Simulation summary

GGA-PBEsol run on hexagonal CrAs2 (chromium diarsenide) in P63/mmc, hexagonal finished: reflectance at 589 nm = 49.46 %, refractive index n (λ = 589 nm) = 4.822, Im(ñ) at 589 nm = 2.065, refractive index n (λ = 193 nm) = 1.056, Im(ñ) at 193 nm = 2.617
rev-vdW-DF2 run on tetragonal MnNiSe2 in P-4m2, tetragonal finished: reflectance at 589 nm = 41.65 %, refractive index n (λ = 589 nm) = 2.974, Im(ñ) at 589 nm = 2.144, refractive index n (λ = 193 nm) = 1.565, Im(ñ) at 193 nm = 1.343
AM05 run on hexagonal CrMoAs4 in P-6m2, hexagonal, m/n superlattice, m = 1, n = 1 finished: reflectance at 589 nm = 47.90 %, refractive index n (λ = 589 nm) = 4.630, Im(ñ) at 589 nm = 1.963, refractive index n (λ = 193 nm) = 1.367, Im(ñ) at 193 nm = 2.487
r²SCAN run on tetragonal LaRuIrAsSi in P4mm, tetragonal, m/n superlattice, m = 2, n = 2 finished: reflectance at 589 nm = 44.28 %, refractive index n (λ = 589 nm) = 3.465, Im(ñ) at 589 nm = 2.222, refractive index n (λ = 193 nm) = 2.035, Im(ñ) at 193 nm = 2.007